DFT results

With HSE06, we obtain for K3MnZr2Te6 [C2/m] a calculated band-gap energy of 0.67 eV.
With r2SCAN+rVV10, we obtain for Rh1 Sb3 Sr3 [C2/m, #12] a Fermi-level density of states of 0.44 per eV per atom.
With r2SCAN+rVV10, we obtain for Cd1 Cl6 K1 Sc1 [P-31c, #163] an average atomic basin volume of potassium from Bader analysis of 21.6 Å3, an average atomic basin volume of cadmium from Bader analysis of 15.8 Å3, an average atomic basin volume of scandium from Bader analysis of 9.6 Å3 and an average atomic basin volume of chlorine from Bader analysis of 33.5 Å3.
Calculations on Hg1 Mg2 [Pnma, #62] with r2SCAN yield an interband ε2 at 0.5 eV of 90, an interband ε2 at 0.75 eV of 62, an interband ε2 at 1 eV of 47, an interband ε2 at 1.25 eV of 41, an interband ε2 at 1.5 eV of 32 and an interband ε2 at 2 eV of 24.
Calculations on MnH2I4 [P-1] with HSE06 yield a calculated band-gap energy of 3.47 eV.
Calculations on Ag5 In1 [C2/m, #12] with r2SCAN yield an electric field gradient Vzz at In of -0.61 ×10²¹ V/m², a (Vxx − Vyy)/Vzz at the In site of 0.99, an absolute value of the nuclear quadrupole coupling constant of indium of 11.4 MHz and a highest nuclear quadrupole resonance frequency of indium of 1.73 MHz.
Calculations on Al2 Co2 Mn1 Rh2 Ti1 [P-4m2, #115] with r2SCAN yield a Ti 3d partial density of states at the Fermi level per eV per Ti atom of 0.20, a Mn 3d partial density of states at the Fermi level per eV per Mn atom of 0.12, a Co 3d partial density of states at the Fermi level per eV per Co atom of 0.17, a Rh 4d partial density of states at the Fermi level per eV per Rh atom of 0.14 and an Al 3p partial density of states at the Fermi level per eV per Al atom of 0.14.
Calculations on In1 Mg2 Sn3 [P4/mmm, #123] with r2SCAN yield a dip position in the reflection spectrum of 720 nm and a reflectance at the dip minimum of 78 %.
With r2SCAN+rVV10, we obtain for C7H7CoNO6 [C2/c] an energy above the convex hull of 146 meV atom⁻¹, a cohesive energy of 5.08 eV per atom and a D_calc of 2.13 g/cm³.
With r2SCAN, we obtain for Li2 Mg2 Pd1 Ru1 Sn2 [P-4m2, #115] a plasma energy ħω_p of 5.01 eV, an rms Fermi velocity ⟨v_F²⟩^(1/2) of 6.08 ×10⁵ m/s, a resistivity–mean free path product (ρλ) of 12.5 ×10⁻¹⁶ Ω m², a lowest free-carrier plasma energy of 4.37 eV, a max. plasma freq. of 5.30 eV and a ρλ along the most favorable axis of 11.5 ×10⁻¹⁶ Ω m².
Calculations on Rb3 S3 Tl1 [C2/m, #12] with r2SCAN+rVV10 yield a number of 4p electrons per rubidium atom in filled states of 6.0, a rubidium 4p band centre (filled states only, valence band top at zero) of -10.15 eV, a number of 6s electrons per thallium atom in filled states of 1.2, a thallium 6s band centre (filled states only, valence band top at zero) of -5.90 eV, a number of 6p electrons per thallium atom in filled states of 1.6 and a number of 3p electrons per sulfur atom in filled states of 5.0.
Calculations on Co1 V6 W1 [Pm-3, #200] with r2SCAN yield a spectral reflectance R(λ) at 450 nm of 63 %, a spectral reflectance R(λ) at 550 nm of 64 %, a spectral reflectance R(λ) at 633 nm of 67 % and a spectral reflectance R(λ) at 650 nm of 68 %.
Calculations on CaIr4As12 [Im-3] with r2SCAN yield a number of 5d electrons per iridium atom in filled states of 7.8, an occupied Ir 5d band center relative to the Fermi level of -4.29 eV, a number of 4s electrons per arsenic atom in filled states of 1.7, an occupied As 4s band center relative to the Fermi level of -12.21 eV, a number of 4p electrons per arsenic atom in filled states of 3.4 and an occupied As 4p band center relative to the Fermi level of -4.78 eV.
With r2SCAN, we obtain for Zr6Rh2N [P21/c] a mean atomic volume of 19.2 Å3/atom.
With r2SCAN+U, we obtain for Mn1 Na4 Ni3 O8 [C2/m, #12] a formation energy per atom of -1.57 eV per atom.
With HSE06, we obtain for N11 Si6 Y3 [P4bm, #100] a calculated band-gap energy of 4.31 eV.